revPBE run on TaNbC2 in P-6m2 finished: electronic DOS in a window of about ±0.2 eV centered on the Fermi energy = 0.430 states/eV per atom, mean Fermi velocity ⟨vF⟩ = 6.202 10⁵ m/s
DFT (PBEsol) run on (101̄0) hcp yttrium surface, 15.6-Å-thick slab finished: electronic DOS in a window of about ±0.2 eV centered on the Fermi energy = 1.924 states/eV per atom
DFT (PBEsol) run on (110) WSnS₂Te₂ surface in Imm2, orthorhombic, 16.1-Å-thick slab finished: electronic DOS in a window of about ±0.2 eV centered on the Fermi energy = 0.273 states/eV per atom
DFT (PBE) run on Si₃CGe₂ in I4̄m2, tetragonal (remark: doubtful) finished: electronic DOS in a window of about ±0.2 eV centered on the Fermi energy = 0.076 states/eV per atom
DFT (PBEsol) run on W₅Mo in Cmmm, orthorhombic finished: electronic DOS in a window of about ±0.2 eV centered on the Fermi energy = 0.503 states/eV per atom
DFT (PBE) run on NiAl (nickel monoaluminide), slab model of the (110) surface, about 8 Å thick, with silicon in place of the outermost aluminum finished: electronic DOS in a window of about ±0.2 eV centered on the Fermi energy = 0.470 states/eV per atom
DFT (r2SCAN) run on (110) Nb₂RuPt surface in P4/mmm, tetragonal, 4.0-Å-thick slab (remark: doubtful) finished: electronic DOS in a window of about ±0.2 eV centered on the Fermi energy = 0.977 states/eV per atom
DFT (PBEsol) run on δ′-NbN in P63/mmc, (11-20) surface, 5.9 Å film finished: electronic DOS in a window of about ±0.2 eV centered on the Fermi energy = 0.697 states/eV per atom
vdW-DF-cx run on BaNiS2 in P4/nmm, (100) surface, 10.8 Å film finished: electronic DOS in a window of about ±0.2 eV centered on the Fermi energy = 0.548 states/eV per atom
AM05 run on TaWSe4 in Pmmn, sheet, 2 layers (remark: doubtful: the run may have ended in a false, metastable or unconverged electronic or spin state) finished: electronic DOS in a window of about ±0.2 eV centered on the Fermi energy = 0.708 states/eV per atom
DFT (r2SCAN) run on MnP-type molybdenum monoarsenide in Pnma, orthorhombic finished: electronic DOS in a window of about ±0.2 eV centered on the Fermi energy = 0.549 states/eV per atom
DFT (PBEsol) run on (010) CuAl₃ surface in C2/m, monoclinic, 7.0-Å-thick slab (remark: doubtful: the k-mesh, or the interpolation on it, may be too coarse) finished: electronic DOS in a window of about ±0.2 eV centered on the Fermi energy = 0.406 states/eV per atom
DFT (PBE) run on (110) CaGa₂C₂ surface in P2/m, monoclinic, 7.7-Å-thick slab (remark: doubtful) finished: electronic DOS in a window of about ±0.2 eV centered on the Fermi energy = 0.268 states/eV per atom
DFT (r2SCAN) run on (100) ordered Hf₀.₅Zr₀.₅Si surface in P2₁/m, monoclinic, 5.3-Å-thick slab finished: electronic DOS in a window of about ±0.2 eV centered on the Fermi energy = 0.557 states/eV per atom
DFT (PBEsol) run on Ge (germanium) in P6₃/mmc, hexagonal finished: electronic DOS in a window of about ±0.2 eV centered on the Fermi energy = 0.436 states/eV per atom, mean Fermi velocity ⟨vF⟩ = 12.61 10⁵ m/s
DFT (r2SCAN) run on ordered Zr₀.₅Ti₀.₅Si in Pmc2₁, orthorhombic finished: electronic DOS in a window of about ±0.2 eV centered on the Fermi energy = 0.262 states/eV per atom
DFT (PBEsol) run on (110) CsCl-type MgY surface, 16.1-Å-thick slab finished: electronic DOS in a window of about ±0.2 eV centered on the Fermi energy = 1.292 states/eV per atom
DFT (r2SCAN) run on (100) AgCu₂Sn surface in Pmn2₁, orthorhombic, 8.9-Å-thick slab finished: electronic DOS in a window of about ±0.2 eV centered on the Fermi energy = 0.283 states/eV per atom
DFT (PBEsol) run on MnP (manganese phosphide), slab model of the (100) surface, about 8 Å thick, with boron in place of the outermost phosphorus finished: electronic DOS in a window of about ±0.2 eV centered on the Fermi energy = 0.724 states/eV per atom, spin polarization P close to the Fermi level = -22.25 %, maximum local spin moment = 2.022 μ_B
DFT (PBE) run on HfNb2C3 in C2/m, (100) surface, 14.4 Å film (remark: doubtful) finished: electronic DOS in a window of about ±0.2 eV centered on the Fermi energy = 0.333 states/eV per atom
DFT (PBEsol) run on HfCoNiSi₂ in I4̄m2, tetragonal finished: electronic DOS in a window of about ±0.2 eV centered on the Fermi energy = 0.639 states/eV per atom, spin polarization P close to the Fermi level = 1.85 %, maximum local spin moment = 0.462 μ_B
revPBE run on (001) C54 titanium disilicide surface in Fddd, orthorhombic, 8.6-Å-thick slab finished: electronic DOS in a window of about ±0.2 eV centered on the Fermi energy = 0.804 states/eV per atom
DFT (r2SCAN) run on Ta₂NbGe₆, slab model of the (001) surface, t_film ≈ 14 Å, surface ∥ parent {0001}_hex, W replacing the outermost Ta finished: electronic DOS in a window of about ±0.2 eV centered on the Fermi energy = 0.464 states/eV per atom
DFT (r2SCAN) run on (001) AgCu surface in C2/m, monoclinic, 17.2-Å-thick slab finished: electronic DOS in a window of about ±0.2 eV centered on the Fermi energy = 0.286 states/eV per atom
PBE+D3(BJ) run on HfSnSe2Te2 in Pm, sheet, 1 layer (remark: doubtful) finished: electronic DOS in a window of about ±0.2 eV centered on the Fermi energy = 0.246 states/eV per atom
DFT (PBEsol) run on (101) ScMo₂Ga₄ surface in I4/mmm, tetragonal, 8.2-Å-thick slab finished: electronic DOS in a window of about ±0.2 eV centered on the Fermi energy = 0.544 states/eV per atom
DFT (PBE) run on LiAg2Cd in Fm-3m finished: electronic DOS in a window of about ±0.2 eV centered on the Fermi energy = 0.300 states/eV per atom, mean Fermi velocity ⟨vF⟩ = 11.87 10⁵ m/s
DFT (PBEsol) run on Ni2GeSi, (001) film, about 12 Å thick (on the ordered crystal's own axes), with Ti for the outermost Ge finished: electronic DOS in a window of about ±0.2 eV centered on the Fermi energy = 0.663 states/eV per atom
r2SCAN+rVV10 run on (001) Ni₃Ga₄ surface in C2/m, monoclinic, 4.6-Å-thick slab finished: electronic DOS in a window of about ±0.2 eV centered on the Fermi energy = 0.545 states/eV per atom
DFT (PBE) run on RbLi₄La in P6/mmm, hexagonal finished: electronic DOS in a window of about ±0.2 eV centered on the Fermi energy = 0.869 states/eV per atom
DFT (LDA) run on AlCu in P-6m2, (11-20) surface, 5.5 Å film (remark: doubtful) finished: electronic DOS in a window of about ±0.2 eV centered on the Fermi energy = 0.468 states/eV per atom
DFT (PBEsol) run on γ-TiAl in P4/mmm, (110) surface, 7.9 Å film finished: electronic DOS in a window of about ±0.2 eV centered on the Fermi energy = 1.073 states/eV per atom